Relaxed structures from a DFT study of these cases:
- Si on Zn's site with added H near the interface of amorphous Al2O3 on ZnO(11-20)
- Si on Zn's site near the interface of amorphous Al2O3 on ZnO(11-20)

They can include metastable forms and reference structures, such as a clean host or a free molecule. Learned potentials proposed many of the starting structures, and made any amorphous part.

A periodic cell (Al50O139SiZn63), relaxed in r2SCAN:
253
Lattice="11.2082 0 0 0 10.4233 0 0 0 24.4161" pbc="T T T"
Zn 7.525 2.724 0.259
O 3.937 7.18 0.506
O 9.678 1.756 0.583
Zn 3.822 5.18 0.621
O 7.555 10.08 0.586
Zn 9.552 10.223 0.603
O 1.86 4.637 0.747
O 7.539 4.651 0.66
O 3.782 2.098 0.844
Zn 1.863 2.641 0.801
O 9.464 7.307 0.838
Zn 1.986 7.928 0.779
Zn 7.628 7.969 0.825
O 1.99 9.833 0.795
Zn 3.735 0.09 0.951
Zn 9.296 5.277 0.953
O 6.729 2.11 2.171
Zn 6.637 5.222 2.24
Zn 6.731 0.153 2.309
Zn 10.344 2.533 2.263
O 4.727 4.664 2.28
O 6.678 7.221 2.346
Zn 4.822 7.822 2.258
O 4.877 9.814 2.345
O 10.381 9.788 2.348
O 1.038 1.977 2.388
Zn 4.882 2.698 2.403
O 10.404 4.532 2.362
O 1.124 7.194 2.429
Zn 10.478 7.832 2.439
Zn 1.036 10.411 2.359
Zn 1.032 5.24 2.473
O 9.472 1.969 3.931
Zn 7.613 2.633 3.853
O 7.581 4.606 3.9
O 3.911 7.217 3.907
O 7.607 9.803 3.903
O 3.91 1.969 3.951
Zn 2.027 2.573 3.988
O 2.025 4.554 4
Zn 3.873 5.238 3.955
Zn 9.459 5.172 3.999
O 9.486 7.155 3.996
Zn 2.044 7.843 4.03
Zn 7.622 7.814 3.962
O 2.034 9.815 3.991
Zn 3.914 10.408 3.978
Zn 9.479 10.415 3.976
O 6.713 1.965 5.514
Zn 6.698 5.191 5.541
Zn 4.846 7.789 5.546
O 1.095 1.948 5.613
Zn 4.848 2.598 5.561
Zn 10.424 2.559 5.553
O 10.43 4.537 5.59
O 4.818 4.576 5.562
Zn 1.084 5.174 5.619
O 1.1 7.156 5.624
O 6.706 7.171 5.59
Zn 10.432 7.776 5.601
O 4.852 9.771 5.609
O 10.418 9.759 5.598
Zn 1.075 10.394 5.6
Zn 6.726 10.41 5.554
Zn 7.665 2.555 7.129
O 7.644 4.532 7.149
Zn 3.865 10.402 7.145
O 3.908 1.934 7.192
O 9.525 1.906 7.203
Zn 2.033 2.586 7.211
O 2.042 4.558 7.239
Zn 9.522 5.143 7.226
Zn 3.905 5.183 7.186
O 9.515 7.128 7.229
O 3.921 7.178 7.201
Zn 2.031 7.756 7.234
Zn 7.652 7.758 7.199
O 2.038 9.739 7.224
O 7.628 9.743 7.197
Zn 9.523 10.35 7.251
Zn 4.907 2.56 8.729
Zn 6.719 5.162 8.746
O 6.737 1.897 8.791
Zn 10.474 2.515 8.802
O 4.841 4.508 8.827
O 10.474 4.492 8.844
Zn 4.856 7.731 8.799
Zn 10.466 7.736 8.819
Zn 1.108 10.383 8.805
Zn 6.788 10.363 8.827
O 1.161 1.917 8.879
Zn 1.121 5.144 8.87
O 1.147 7.147 8.916
O 6.71 7.153 8.866
O 10.487 9.719 8.905
O 4.73 9.835 9.026
Zn 7.745 2.517 10.349
O 7.67 4.49 10.321
O 3.978 1.623 10.394
Zn 3.912 5.141 10.417
O 3.959 7.129 10.446
O 9.551 7.063 10.434
O 7.649 9.684 10.433
O 2.383 9.83 10.393
Si 3.942 10.382 10.371
O 9.589 1.819 10.45
Zn 2.074 2.53 10.483
O 2.062 4.495 10.504
Zn 9.552 5.068 10.48
Zn 2.097 7.736 10.483
Zn 7.699 7.713 10.459
Zn 9.554 10.251 10.571
O 4.759 9.86 11.726
O 6.79 1.829 12.033
Zn 10.638 2.377 11.998
Zn 6.82 5.09 11.978
Zn 4.927 2.504 12.092
O 10.528 4.347 12.095
O 4.903 4.491 12.071
Zn 10.466 7.591 12.071
Zn 4.885 7.689 12.054
Zn 6.799 10.234 12.146
O 1.329 1.783 12.165
Zn 1.153 5.091 12.211
O 1.24 7.168 12.239
O 10.557 9.579 12.218
O 6.714 7.078 12.266
Zn 1.172 10.265 12.267
O 8.006 4.138 13.138
O 9.227 6.508 13.221
O 8.112 9.241 13.182
O 2.678 9.391 13.206
O 9.315 1.536 13.417
O 3.739 1.645 13.375
Al 7.77 2.453 13.413
O 2.474 4.194 13.389
O 3.777 6.784 13.425
Al 4.097 10.368 13.528
Al 4.022 5.02 13.582
Al 7.858 7.552 13.592
Al 2.298 7.736 13.601
Al 9.66 4.823 13.659
Al 2.186 2.438 13.78
Al 9.611 9.929 13.921
O 5.644 10.005 14.199
O 0.567 2.893 14.364
O 0.219 5.56 14.364
O 11.135 0.268 14.599
O 6.779 2.005 14.794
Al 10.394 1.958 14.845
O 4.917 4.226 14.855
O 9.939 8.343 14.874
O 9.519 3.712 15.098
O 1.375 8.125 15.104
Al 11.147 7.079 15.176
Al 6.807 0.267 15.32
Al 1.271 4.362 15.319
O 7.497 7.335 15.335
O 8.565 10.414 15.499
O 2.496 0.353 15.666
O 2.727 5.551 15.726
Al 1.017 9.867 15.722
O 2.52 2.984 15.756
Al 6.166 3.229 15.937
Al 3.78 4.158 16.265
O 6.871 4.866 16.251
O 4.951 7.739 16.307
Al 8.955 7.769 16.294
Al 6.275 6.529 16.433
O 10.154 1.815 16.608
O 10.295 6.64 16.655
Al 9.975 3.57 16.805
Al 3.177 1.509 16.853
O 4.658 2.683 16.916
O 0.369 4.363 16.902
O 6.296 0.074 16.987
Al 3.427 6.755 16.983
Al 9.455 0.184 17.086
O 11.116 9.747 17.209
O 7.276 2.745 17.335
O 4.567 5.398 17.454
Al 5.016 9.133 17.623
O 1.722 6.843 17.741
O 8.714 8.816 17.666
O 3.925 0.074 17.855
Al 7.429 4.572 17.911
Al 0.178 5.924 18.009
O 7.205 6.616 17.984
Al 7 1.252 18.198
O 9.193 4.442 18.157
O 2.137 1.616 18.403
O 3.888 7.894 18.416
O 8.655 0.744 18.605
O 2.783 4.173 18.837
Al 7.589 8.118 18.866
Al 11.108 9.042 18.867
Al 4.504 4.525 19.037
Al 1.319 3.07 19.089
O 10.673 7.321 19.136
O 6.15 9.151 19.115
Al 2.823 0.174 19.206
O 6.259 4.188 19.221
Al 2.368 7.68 19.163
O 1.636 9.269 19.308
O 10.857 2.405 19.355
O 0.396 4.767 19.427
Al 9.963 3.964 19.762
O 6.27 1.494 19.889
Al 9.672 1.276 20.081
O 10.379 9.966 20.184
O 8.633 2.788 20.3
Al 5.719 10.283 20.444
Al 6.96 3.148 20.516
O 2.178 6.663 20.494
O 8.141 7.755 20.488
Al 2.305 4.826 20.668
Al 9.781 6.979 20.667
O 3.914 10.328 20.654
O 4.177 4.759 20.775
O 1.783 3.045 20.853
O 9.465 5.244 20.914
O 6.862 4.398 21.797
O 11.031 7.662 21.767
O 6.638 9.674 21.824
O 1.378 0.185 22.018
O 10.133 1.191 21.96
Al 10.874 9.944 21.958
Al 5.272 5.099 22.105
O 5.451 6.862 22.134
Al 7.095 7.805 22.114
Al 1.646 1.992 22.205
Al 1.596 7.111 22.155
Al 3.133 10.133 22.348
O 1.804 5.282 22.357
Al 8.64 4.957 22.527
O 2.928 8.292 22.527
O 3.296 1.595 22.72
O 8.486 6.818 22.762
O 8.771 3.303 23.094
Al 10.111 2.28 23.367
Al 4.574 7.941 23.407
O 10.161 9.245 23.443
O 0.665 2.797 23.485
O 4.609 4.188 23.494
O 6.122 1.594 23.609
O 10.284 5.335 23.597
Al 10.222 7.384 23.562
O 4.513 9.827 23.573
Al 6.357 10.185 23.602
Al 4.552 2.412 23.672
Al 0.827 5.083 23.773
O 6.391 8.267 23.797
O 0.869 7 23.914

A periodic cell (Al50O139SiZn63, charge +1, net moment 1 μB), relaxed in r2SCAN:
253
Lattice="11.2082 0 0 0 10.4233 0 0 0 24.4161" pbc="T T T"
Zn 7.535 2.712 0.255
O 3.943 7.173 0.515
O 9.659 1.748 0.587
Zn 3.825 5.172 0.626
O 7.559 10.068 0.603
Zn 9.551 10.214 0.6
O 7.545 4.626 0.692
Zn 1.858 2.63 0.791
O 1.863 4.634 0.758
O 9.466 7.298 0.844
Zn 1.994 7.927 0.779
Zn 7.63 7.954 0.829
O 1.997 9.828 0.803
Zn 3.743 0.086 0.945
O 3.779 2.093 0.851
Zn 9.3 5.265 0.944
O 6.717 2.097 2.191
Zn 6.633 5.213 2.249
Zn 6.726 0.143 2.311
Zn 10.335 2.53 2.254
O 4.723 4.66 2.295
Zn 4.821 7.814 2.256
O 4.875 9.805 2.35
Zn 1.03 10.411 2.349
O 1.028 1.974 2.385
Zn 4.876 2.694 2.401
O 10.402 4.528 2.37
O 1.123 7.188 2.431
O 6.676 7.212 2.356
Zn 10.478 7.825 2.435
O 10.38 9.781 2.352
Zn 1.03 5.235 2.473
O 9.462 1.966 3.927
Zn 7.605 2.63 3.853
O 7.576 4.602 3.918
O 3.907 7.215 3.913
O 7.604 9.796 3.912
O 3.9 1.969 3.956
Zn 2.02 2.574 3.969
O 2.02 4.553 4.008
Zn 3.866 5.237 3.958
Zn 9.451 5.171 3.992
O 9.482 7.153 3.999
Zn 2.042 7.843 4.021
Zn 7.619 7.81 3.962
O 2.028 9.813 3.989
Zn 3.906 10.407 3.963
Zn 9.471 10.413 3.965
O 6.702 1.964 5.52
Zn 10.411 2.563 5.535
Zn 6.689 5.194 5.545
Zn 4.842 7.791 5.542
Zn 6.717 10.411 5.548
O 1.077 1.947 5.59
Zn 4.842 2.604 5.554
O 10.419 4.541 5.594
O 4.811 4.58 5.573
Zn 1.071 5.179 5.609
O 1.092 7.158 5.62
O 6.701 7.172 5.597
Zn 10.426 7.779 5.595
O 4.846 9.771 5.594
O 10.406 9.76 5.597
Zn 1.059 10.395 5.58
Zn 7.65 2.557 7.13
Zn 3.847 10.414 7.112
O 3.893 1.949 7.185
O 9.508 1.909 7.184
Zn 2.023 2.596 7.164
O 7.631 4.534 7.16
O 2.03 4.564 7.231
Zn 9.506 5.149 7.221
Zn 3.897 5.178 7.196
O 9.509 7.132 7.228
O 3.917 7.171 7.198
Zn 2.032 7.757 7.218
Zn 7.647 7.763 7.199
O 2.025 9.736 7.199
O 7.623 9.745 7.192
Zn 9.513 10.355 7.243
Zn 4.89 2.545 8.737
O 1.14 1.91 8.817
O 6.717 1.889 8.783
Zn 10.456 2.525 8.773
O 4.827 4.493 8.834
O 10.462 4.5 8.841
Zn 6.698 5.164 8.75
Zn 4.847 7.732 8.797
Zn 10.459 7.744 8.815
Zn 1.116 10.374 8.786
Zn 6.771 10.351 8.822
Zn 1.109 5.152 8.858
O 1.139 7.153 8.9
O 6.703 7.155 8.861
O 10.493 9.725 8.89
O 4.698 9.846 8.92
O 7.65 4.498 10.324
Si 3.982 10.338 10.342
O 3.986 1.588 10.407
O 9.535 1.823 10.393
Zn 2.105 2.545 10.359
Zn 7.691 2.525 10.351
O 3.967 7.091 10.431
O 9.545 7.075 10.428
O 7.667 9.681 10.407
O 2.4 9.809 10.374
O 2.059 4.5 10.48
Zn 3.932 5.117 10.457
Zn 9.528 5.083 10.472
Zn 2.125 7.72 10.451
Zn 7.681 7.713 10.465
Zn 9.544 10.256 10.549
O 4.892 9.714 11.533
Zn 10.554 2.395 11.928
O 1.246 1.792 11.995
O 6.785 1.822 12.047
Zn 6.797 5.084 11.999
O 4.905 4.444 12.097
O 10.534 4.359 12.073
Zn 10.461 7.62 12.065
Zn 4.873 7.773 12.055
Zn 6.73 10.226 12.113
Zn 4.912 2.421 12.193
Zn 1.139 5.155 12.188
O 1.248 7.214 12.216
O 10.557 9.608 12.196
Zn 1.215 10.239 12.192
O 6.711 7.078 12.254
O 8.027 4.133 13.118
O 9.23 6.524 13.205
O 8.057 9.288 13.198
O 2.707 9.437 13.216
O 2.477 4.228 13.314
O 9.343 1.536 13.405
O 3.608 1.663 13.418
Al 7.787 2.449 13.416
Al 2.074 2.513 13.445
O 3.789 6.795 13.395
Al 9.674 4.838 13.645
Al 4.023 5.032 13.608
Al 7.856 7.572 13.571
Al 2.327 7.765 13.575
Al 9.611 9.962 13.905
Al 3.762 0.078 14.186
O 0.243 5.551 14.343
O 0.637 2.88 14.357
O 5.447 10.099 14.355
O 11.179 0.286 14.588
O 6.809 2.006 14.798
Al 10.433 1.976 14.834
O 9.98 8.366 14.822
O 4.909 4.187 14.858
O 9.55 3.701 15.064
O 1.406 8.132 15.092
Al 11.173 7.077 15.152
Al 6.783 0.264 15.335
O 7.528 7.371 15.324
Al 1.297 4.334 15.367
O 8.568 10.403 15.498
O 2.63 0.286 15.641
O 2.769 5.548 15.672
Al 1.029 9.853 15.709
Al 6.188 3.233 15.936
O 2.463 3.02 16.017
O 6.87 4.887 16.243
Al 3.796 4.146 16.296
O 4.971 7.733 16.31
Al 8.995 7.832 16.26
Al 6.321 6.563 16.418
O 10.168 1.825 16.59
O 10.31 6.686 16.631
Al 9.947 3.579 16.798
Al 3.195 1.565 16.937
O 4.71 2.657 16.912
O 0.319 4.403 16.88
O 6.325 0.08 17.021
Al 3.447 6.744 16.975
Al 9.465 0.204 17.085
O 11.15 9.765 17.193
O 7.313 2.77 17.329
O 4.547 5.376 17.48
Al 5.033 9.133 17.646
O 1.738 6.816 17.721
O 8.749 8.829 17.671
O 3.928 0.073 17.866
Al 7.425 4.605 17.916
Al 0.173 5.925 17.996
O 7.21 6.626 17.987
Al 7.02 1.28 18.203
O 9.189 4.465 18.155
O 3.889 7.893 18.409
O 2.139 1.587 18.458
O 8.673 0.76 18.603
O 2.795 4.151 18.896
Al 7.615 8.124 18.869
Al 11.116 9.043 18.858
Al 1.324 3.063 19.123
Al 4.51 4.531 19.072
O 10.689 7.321 19.124
O 6.164 9.138 19.131
Al 2.836 0.141 19.234
O 6.266 4.192 19.227
Al 2.369 7.651 19.153
O 1.643 9.243 19.305
O 10.861 2.403 19.35
O 0.395 4.763 19.409
Al 9.97 3.968 19.752
O 6.286 1.498 19.894
Al 9.684 1.278 20.087
O 10.391 9.966 20.177
O 8.645 2.794 20.304
Al 6.974 3.153 20.521
O 2.188 6.647 20.496
O 8.164 7.756 20.49
Al 5.743 10.282 20.452
Al 2.329 4.812 20.7
Al 9.803 6.979 20.657
O 3.937 10.312 20.667
O 4.197 4.751 20.81
O 1.761 3.049 20.891
O 9.483 5.248 20.912
O 6.883 4.399 21.806
O 11.045 7.671 21.764
O 6.657 9.672 21.835
O 1.391 0.165 22.016
O 10.143 1.18 21.963
Al 10.883 9.928 21.954
Al 5.296 5.096 22.13
O 5.467 6.858 22.143
Al 7.111 7.803 22.117
Al 1.647 1.969 22.22
Al 1.61 7.113 22.153
O 1.826 5.288 22.381
Al 3.147 10.122 22.354
Al 8.658 4.954 22.515
O 2.942 8.284 22.536
O 3.305 1.584 22.727
O 8.494 6.812 22.771
O 8.788 3.306 23.101
Al 10.116 2.267 23.371
Al 4.587 7.933 23.412
O 10.162 9.239 23.445
O 0.672 2.755 23.51
O 4.63 4.181 23.516
O 6.13 1.586 23.626
O 10.298 5.335 23.602
Al 10.222 7.383 23.563
O 4.524 9.82 23.583
Al 6.368 10.177 23.611
Al 4.558 2.404 23.68
Al 0.84 5.11 23.789
O 6.401 8.261 23.805
O 0.871 7.01 23.919

A periodic cell (Al50O139SiZn63, charge +2), relaxed in r2SCAN:
253
Lattice="11.2082 0 0 0 10.4233 0 0 0 24.4161" pbc="T T T"
Zn 7.529 2.706 0.248
O 3.941 7.165 0.515
O 9.664 1.741 0.593
Zn 3.823 5.165 0.618
O 7.56 10.057 0.61
Zn 9.55 10.21 0.599
O 7.55 4.609 0.71
Zn 1.859 2.622 0.789
O 1.864 4.626 0.759
O 9.464 7.285 0.849
Zn 1.992 7.922 0.764
Zn 7.633 7.94 0.825
O 2.004 9.821 0.806
Zn 3.749 0.081 0.943
O 3.779 2.086 0.858
Zn 9.305 5.252 0.94
O 6.716 2.086 2.207
Zn 4.823 7.811 2.234
Zn 6.729 0.134 2.311
Zn 10.336 2.526 2.252
O 4.726 4.652 2.29
Zn 6.632 5.209 2.25
Zn 1.028 10.409 2.336
O 1.029 1.97 2.39
Zn 4.878 2.687 2.397
O 10.404 4.521 2.379
O 1.117 7.18 2.421
O 6.675 7.206 2.362
Zn 10.476 7.819 2.428
O 4.877 9.798 2.356
O 10.382 9.775 2.358
Zn 1.03 5.229 2.462
Zn 7.612 2.631 3.849
O 9.467 1.963 3.936
O 7.577 4.601 3.929
Zn 3.867 5.234 3.938
O 3.903 7.211 3.894
O 7.608 9.79 3.921
O 3.901 1.965 3.962
Zn 2.025 2.572 3.963
O 2.023 4.55 4.003
Zn 9.45 5.171 3.985
O 9.476 7.151 4
Zn 2.04 7.842 3.994
Zn 7.617 7.806 3.958
O 2.032 9.809 3.978
Zn 3.906 10.407 3.958
Zn 9.473 10.411 3.96
O 6.711 1.965 5.525
Zn 4.849 2.593 5.549
Zn 10.424 2.566 5.53
Zn 6.685 5.196 5.544
Zn 4.841 7.811 5.495
Zn 6.718 10.415 5.543
O 1.089 1.952 5.596
O 10.419 4.541 5.594
O 4.814 4.568 5.551
Zn 1.068 5.174 5.589
O 1.085 7.15 5.59
O 6.69 7.176 5.608
Zn 10.428 7.781 5.581
O 4.848 9.783 5.597
O 10.415 9.762 5.601
Zn 1.065 10.405 5.554
Zn 3.884 0.004 7.145
Zn 7.668 2.559 7.12
Zn 3.868 5.147 7.147
O 3.882 7.146 7.125
O 9.525 1.922 7.187
O 3.921 1.965 7.207
Zn 2.03 2.559 7.19
O 2.012 4.533 7.221
O 7.638 4.536 7.154
Zn 9.507 5.15 7.212
O 9.5 7.132 7.212
Zn 2.019 7.776 7.173
Zn 7.659 7.788 7.184
O 2.057 9.748 7.157
O 7.626 9.761 7.195
Zn 9.508 10.374 7.228
Zn 4.92 7.525 8.648
Zn 4.921 2.622 8.738
Zn 1.102 10.294 8.734
O 1.131 1.874 8.82
O 6.736 1.921 8.777
Zn 10.479 2.518 8.784
O 10.447 4.497 8.843
O 4.838 4.671 8.802
Zn 1.075 5.141 8.804
Zn 6.745 5.145 8.764
O 1.087 7.199 8.803
Zn 10.423 7.756 8.804
Zn 6.759 10.379 8.825
O 6.758 7.145 8.874
O 10.47 9.734 8.878
O 4.791 9.774 8.869
Si 3.982 9.514 10.288
O 2.482 10.141 10.287
Zn 2.274 1.796 10.377
O 9.538 1.839 10.395
Zn 7.692 2.54 10.364
O 7.668 4.511 10.35
O 9.547 7.081 10.432
O 3.865 7.839 10.359
O 7.692 9.696 10.39
O 4.019 2.498 10.478
Zn 3.859 4.536 10.516
Zn 9.542 5.09 10.488
O 2.045 5.155 10.52
Zn 2.031 7.16 10.482
Zn 7.689 7.739 10.492
Zn 9.559 10.28 10.545
O 4.944 9.774 11.57
Zn 10.556 2.412 11.922
O 1.217 1.763 12.039
Zn 6.821 5.113 12.03
O 6.821 1.851 12.06
O 10.52 4.363 12.093
Zn 10.43 7.639 12.083
Zn 6.78 10.282 12.075
Zn 4.942 2.453 12.224
O 4.961 4.564 12.17
O 10.479 9.617 12.22
Zn 1.09 5.178 12.303
O 6.731 7.12 12.268
O 1.182 7.275 12.295
Zn 4.954 7.904 12.318
Zn 1.071 10.271 12.517
O 8.028 4.146 13.153
O 9.224 6.524 13.212
O 8.016 9.316 13.232
O 2.705 9.467 13.223
O 2.514 4.239 13.252
O 9.358 1.545 13.422
O 3.621 1.686 13.441
Al 2.097 2.544 13.422
Al 7.801 2.46 13.446
O 3.765 6.843 13.393
Al 4.024 5.072 13.645
Al 7.875 7.592 13.605
Al 2.3 7.806 13.596
Al 9.662 4.839 13.672
Al 9.572 9.973 13.935
Al 3.758 0.108 14.208
O 0.67 2.894 14.364
O 0.245 5.55 14.365
O 5.423 10.066 14.381
O 0.005 0.271 14.557
O 6.796 1.995 14.8
Al 10.459 1.99 14.835
O 9.95 8.363 14.832
O 4.912 4.198 14.879
O 9.566 3.691 15.082
O 1.393 8.152 15.115
Al 11.165 7.086 15.165
Al 6.774 0.252 15.337
O 7.519 7.365 15.34
Al 1.295 4.329 15.416
O 8.569 10.419 15.509
O 2.779 5.548 15.649
O 2.624 0.3 15.66
Al 1.034 9.865 15.751
Al 6.192 3.23 15.946
O 2.463 3.032 16.056
Al 3.805 4.145 16.312
O 6.878 4.881 16.255
O 4.966 7.726 16.308
Al 8.981 7.809 16.291
Al 6.311 6.551 16.437
O 10.196 1.806 16.586
O 10.309 6.679 16.64
Al 9.944 3.554 16.825
O 4.719 2.654 16.924
O 0.31 4.395 16.907
O 6.327 0.073 17.026
Al 3.2 1.57 16.962
Al 3.45 6.747 16.979
Al 9.459 0.2 17.101
O 11.144 9.763 17.202
O 7.33 2.763 17.329
O 4.548 5.38 17.486
O 1.74 6.803 17.72
O 8.748 8.832 17.682
Al 5.034 9.135 17.651
O 3.932 0.075 17.878
Al 7.432 4.599 17.928
Al 0.171 5.92 18.015
O 7.222 6.629 17.991
Al 7.018 1.277 18.21
O 9.193 4.462 18.169
O 3.886 7.895 18.407
O 2.136 1.579 18.472
O 8.673 0.763 18.61
O 2.797 4.145 18.896
Al 7.613 8.126 18.882
Al 11.114 9.041 18.871
Al 1.325 3.057 19.131
Al 4.511 4.527 19.08
O 10.688 7.318 19.129
O 6.161 9.136 19.138
Al 2.837 0.134 19.247
O 6.268 4.185 19.23
Al 2.369 7.646 19.154
O 10.858 2.403 19.346
O 1.642 9.237 19.305
O 0.401 4.762 19.429
Al 9.973 3.966 19.768
O 6.285 1.494 19.9
Al 9.686 1.277 20.096
O 10.388 9.964 20.184
O 8.648 2.791 20.317
Al 6.974 3.147 20.528
O 2.189 6.644 20.499
O 8.165 7.754 20.5
Al 5.742 10.279 20.461
Al 2.325 4.809 20.701
Al 9.802 6.976 20.664
O 3.936 10.305 20.677
O 4.194 4.746 20.815
O 1.761 3.043 20.895
O 9.481 5.247 20.919
O 6.882 4.394 21.811
O 11.044 7.668 21.768
O 6.657 9.667 21.843
O 1.389 0.16 22.022
O 10.148 1.178 21.97
Al 10.883 9.922 21.961
Al 5.294 5.092 22.132
O 5.466 6.854 22.146
Al 7.11 7.797 22.123
Al 1.646 1.964 22.224
Al 1.609 7.106 22.156
O 1.829 5.283 22.383
Al 3.144 10.116 22.361
Al 8.654 4.948 22.517
O 2.939 8.278 22.545
O 3.301 1.577 22.737
O 8.491 6.805 22.782
O 8.785 3.301 23.11
Al 10.116 2.265 23.377
Al 4.585 7.927 23.411
O 0.672 2.759 23.515
O 4.633 4.174 23.52
O 10.164 9.232 23.453
O 6.129 1.578 23.64
O 10.297 5.325 23.605
Al 10.222 7.374 23.566
O 4.524 9.813 23.589
Al 6.368 10.169 23.617
Al 4.557 2.398 23.684
Al 0.839 5.093 23.786
O 6.397 8.254 23.813
O 0.868 6.997 23.921
